* regular Hf atom (as a self-trapping site) near the interface of amorphous HfO2 on amorphous In3GaZn2O8, a-HfO2 side, 4.0 Å from interface 2, site with 5 O nearest neighbors: TASK (remark: one site in one model; shallow levels aren't counted) only stable charge state within the gap of amorphous In3GaZn2O8 0.00 e